Calculations on the O–Si⁴⁺–O pathway for oxygen migration around site 21 of the SiO$_2$/Si(001) interface (model A, Si–O–Si bridge angles of 144° and 139°) with PET-MAD (a learned potential) yield a reaction energy ΔE for the diffusion step of 0.128 eV and a migration barrier of 0.73 eV. With PET-MAD (a learned potential), we obtain for the carbon atom moving along the Si⁰–Si³⁺–O pathway in model A of the interface between (001) silicon and SiO$_2$ (entry 25, with Si–Si distance 2.34 Å and Si–O–Si angle 140°) a reaction energy ΔE for the diffusion step of 3.67 eV and a migration barrier of 3.97 eV.